DFT (PBEsol) run on NaCuSe (P4/nmm), -1% uniaxial strain along [110] finished: mean transverse strain = 0.385 %